{"compound": "PbAl₂HfO₆", "space_group": "#155", "method": "PBE", "mh* (harmonic average over directions) [m_e]": 1.371}